[PBEsol] BGaP2 (P-4m2) (remark: doubtful: the gap is so narrow that the bands may be inverted): electron effective mass = 0.25 electron masses
[LDA] wurtzite cadmium selenide: electron effective mass = 0.04 electron masses; vs lab value: electron mass = 0.13 m_e (at Γ)
[GLLB-SC] BN (boron nitride) (F-43m), -1% (001) biaxial strain: electron effective mass = 0.39 electron masses
[PBEsol] Ga3InP4 (P-4m2) (remark: doubtful): electron effective mass = 0.10 electron masses